First-principles data

When Cr1 Cu1 O2 [P6<sub>3</sub>/mmc] (-1.5% biaxial strain in the (0001) plane) is calculated with DFT-HSE06, the theoretical bandgap is 3.10 eV. As measured, unstrained Cr1 Cu1 O2 (R-3m) has a band gap of 3.2 eV.
When open-framework Si (Si24) [Cmcm] is calculated with r²SCANh, the theoretical bandgap is 1.14 eV. As measured, Si (Cmcm) has a band gap of 1.3 eV (orthorhombic o-Si24 (CAS zeolite type), quasidirect, approximate).
We ran rev-vdW-DF2 on Ni1 Sb4 Te7 [P-3m1] (at 2 GPa) and found that its theoretical bandgap is 0.00 eV.
We ran v2-sregTM on Bi2 Ce1 Ni2 Y1 [P-4m2] and found that its theoretical bandgap is 0.00 eV.
We ran r²SCAN0 on Ge2 Se1 Sn2 Te3 [Pm] (-1.6% uniaxial strain along [010]) and found that its theoretical bandgap is 1.47 eV.
When Co1 Ni3 Si4 [R3] (+3% biaxial strain in the (11-20) plane, other dimensions held) is calculated with DFT-HSE06, the theoretical bandgap is 0.00 eV.
When Ga3 Sb2 [R-3m] is calculated with DFT-HSE06, the theoretical bandgap is 0.00 eV.
We ran HSE06@PBE on SnSi3O8 [C2] and found that its theoretical bandgap is 5.43 eV.